Within r2SCAN+rVV10, an O atom (bonded to B and C; one of 3 alike) of gaseous triethoxyborane (B(OEt)3) (free molecule) is found to have an O–B bond length of 1.37 Å and an O–C bond length of 1.43 Å.